compound & system & theory & Ga-P bond distance (bond to the leaving group) [Å] \\
\hline
earliest intermediate in the H$_{2}$O$_{2}$ oxidation, in water, of the Ga-P linkage of the GaP cluster model Ga(OH)$_{2}$(H$_{2}$O)-PH$_{2}$ & 6 further explicit waters, etchant at 1 mol/L, multistep oxidation; at this point: with the bond whole and a new group other than water on the metal & B3LYP-D4/C-PCM & 2.330 \\